Simulation summary

4H-SiC, O interstitial defect neighboring B on the Si site, 4H polytype, charge 0, C1 but nearly Cs symmetry, local vibrational mode: the 2nd highest of 3 by DFT-r2SCAN -> harmonic wavenumber 1040 cm-1, harmonic wavenumber (¹⁰B in place of ¹¹B at the defect's B) 1065 cm-1
reaction H2* → 2 H* on Ni/Si-terminated NiSi(111) precovered with 1.9 (EtCp) per nm², slab area 1.54 × 10⁻¹⁴ cm² per cell by r2SCAN+rVV10//rev-vdW-DF2 (remark: the same calculation in rev-vdW-DF2 missed its lab check on clean surfaces' barriers; any barrier to entering the layer is left out) -> energy of the transition state relative to the gas-phase reactant 0.12 eV
a-In–Ga–Zn–O with cation ratio In:Ga:Zn = 2:1:2, O atom (bonded to 1 In and 2 Zn; to 1 In and 3 Zn without the defect; 3.13 Å from the defect) at an O vacancy (charge 0; the missing O was bonded to 1 Ga and 3 Zn; nearest metals Zn at 1.2 Å, Ga at 1.9 Å, Zn at 2.3 Å, Zn at 2.6 Å and Zn at 3.6 Å) by LAK on r2SCAN geometries (remark: such values missed their lab check; a learned potential made the glass) -> quadrupole coupling C_Q of ¹⁷O 3.89 MHz
the product complex of the gas-phase ligand exchange W(CH3)6 + BH3 → WH(CH3)5 + BH2CH3, singlet by ωB97X-D3(BJ) -> B-C distance (bond that the reaction forms) 1.59 Å, B-C Mayer bond order (bond that the reaction forms) 1.19